Fr8 Sn1 Te8 Zr1 [Amm2]
functional: PBEsol
formation energy: -0.88 eV/atom

Co1 Ge2 Os1 Y1 [I4̄m2]
functional: MACE-MPA-0 (machine-learned potential)
C44: 59.00 GPa
ν_H: 0.304
v_L (polycrystal): 4.703 km s⁻¹
aggregate shear-wave velocity V_S: 2.497 km s⁻¹
Debye temperature from elastic constants: 322.3 K

I1 O6 Sr1 Tl1 [P312], -3% uniaxial strain along [1-100]
functional: r²SCAN
volume: 15.2 Å³/atom

ordered Hf₁.₅Zr₀.₅C [Pm]
functional: OFR2
density of electronic states g(E) within roughly 0.4 eV on either side of the Fermi level: 0.554 states/eV per atom

CsGeF3 [R3c]
functional: PBEsol
bulk modulus B: 13 GPa

Cu3 Fe1 Hf4 [P4/mmm]
functional: LDA
density of electronic states g(E) within roughly 0.2 eV on either side of the Fermi level: 1.106 states/eV per atom
spin polarization near the Fermi level: 4.95 %
highest spin moment of any atom: 0.585 μB

SnAlF5 [Immm]
functional: SevenNet-l3i5 (machine-learned potential)
formation energy: -3.00 eV/atom

CdCrSi4O10 [P4/ncc]
functional: HSE06
Hill shear modulus: 38.16 GPa
E_VRH: 103.0 GPa
C11: 221.4 GPa
C12: 99.34 GPa
C13: 69.72 GPa
C33: 139.8 GPa

Mn1 Sb2 Tb1 [P4/nmm]
functional: PBEsol
theoretical density: 8.501 g/cm^3
mean distance to the closest neighbouring atom: 2.869 Å
a-axis lattice constant: 4.245 Å
unit cell dimension c: 9.917 Å
mean distance between the terbium site and the 12 closest atoms: 3.226 Å

C1 Ge2 Si7 [Imm2], +3% shear strain between [010] and [100]
functional: MACE-MPA-0 (machine-learned potential)
strain-induced change in total energy: 1.486 meV/atom
shear stress σ_s: 0.849 GPa

O2 Pb1 [I4₁/amd]
functional: HSE06
calculated E_g: 0.77 eV
observed: O2 Pb1 (β, P42/mnm): optical gap = 1.7 eV

Sr2Pt3AuGa4 [P-4m2], on the lattice of Sr2Pt3AuSn4
functional: r²SCAN
mean distance to the closest neighbouring atom: 2.842 Å
average distance from the Ga site to its first coordination shell: 2.686 Å